PBEsol gives ordered AlP<sub>0.5</sub>As<sub>0.5</sub> [#156] (-4.5% biaxial strain in the (11-20) plane, other dimensions held) a hole effective mass (harmonic mean over directions) of 0.404 m0, an energy relative to the unstrained structure of 56.16 meV atom⁻¹ and a ⟨σ<sub>∥</sub>⟩ (tension positive) of -9.841 GPa.

PW91 predicts that InGaAl2N4 [Pm] (+3% shear strain between [001] and [010]) has a calculated band-gap energy of 1.68 eV.